r2SCAN run on cubic SiC (3C, F-43m) doped with 7.6×10²⁰ cm⁻³ V (1.56% of the Si sites), periodic impurity array (q = 0), undoped r2SCAN latt. params., site sym. -42m, w/o SOC (remark: not checked against measurements; another form is close in energy, and other methods may prefer it) finished: V character of the CBM = 4.6 %, Ec(minority spin) − Ec(majority spin) = 0.011 eV